Computed values

compound	space group	case	functional	result
CaSiGe	R3m	Sb substituting for Ge, 6.25% Sb	DFT-r2SCAN	lattice parameter a 3.909 Å; c-axis lattice parameter 15.87 Å; doped-site bond distance d$_{avg}$, averaged over the 3 nearest neighbours 2.633 Å; relative variation of the volume per atom 0.801 %
L10 FeNi (1 1 0)	-	8.7-Å-thick slab	DFT (LDA)	density of states within about 0.2 eV of the Fermi energy 1.040 states/eV per atom; spin polarization ratio near the Fermi energy -40.18 %; maximum site-projected spin moment 2.820 μ_B
ScLiS$_{2}$	P3m1, no. 156	neutral scandium antisite on the lithium site (4-fold site), supercell of 36 atoms	PBE+D3(BJ)	mean outward relaxation of the nearest neighbours around the defect 0.063 Å; maximum host-atom displacement 0.390 Å
Fe$_{4}$ZrHf	P-6m2, no. 187	-	PET-OMat-S (machine-learned potential)	average volume per atom 14.2 A^3/atom